PBEsol gives ScTiInAl (space group I4/mmm, no. 139) a cell volume per atom of 18.7 Å3/atom. PBEsol gives Pb3SeTe2 (space group P-3m1, no. 164) a cell volume per atom of 31.7 Å3/atom. rev-vdW-DF2 gives Sc2FeCuCo4C2 (space group I4/mmm, no. 139) a cell volume per atom of 11.1 Å3/atom. PET-MAD-S 1.6 (machine-learned potential) gives NaLiMgTe2 (space group P3m1, no. 156) a cell volume per atom of 28.0 Å3/atom. r2SCAN predicts that V8Ni3Pd (space group C2/m) has a cell volume per atom of 12.5 Å3/atom. r2SCAN predicts that PdAuZn (space group Cm, no. 8) (-1.5% biaxial strain in the (001) plane) has a cell volume per atom of 15.1 Å3/atom. TM gives LaAlIn2O6 (space group R-3, no. 148) a cell volume per atom of 13.9 Å3/atom. SCAN+rVV10 gives AuCuIn2Se4 (space group I-4, no. 82) a cell volume per atom of 25.4 Å3/atom. PBEsol gives TaRuRhNi (space group Pmmm) a cell volume per atom of 13.5 Å3/atom. PBE0 predicts that CsCl-type SrTe (space group Pm-3m) has a cell volume per atom of 33.6 Å3/atom. HSE06 gives CuIn2PSe2 (space group I-4m2, no. 119) (at 2 GPa) a cell volume per atom of 24.4 Å3/atom. AM05 gives GePtO4 (space group P2/m, no. 10) a cell volume per atom of 10.2 Å3/atom. LDA gives SrAuCuGe2 (space group I-4m2, no. 119) (+0.75% biaxial strain in the (001) plane) a cell volume per atom of 19.1 Å3/atom. r2SCAN+SOC predicts that AgAuIn2S4 (space group I-4, no. 82) has a cell volume per atom of 24.3 Å3/atom. GFN1-xTB (tight binding) gives In7P5As2 (space group R3m, no. 160) a cell volume per atom of 27.0 Å3/atom. LDA predicts that Ti3S2Te4 (space group P3m1, no. 156) has a cell volume per atom of 22.6 Å3/atom.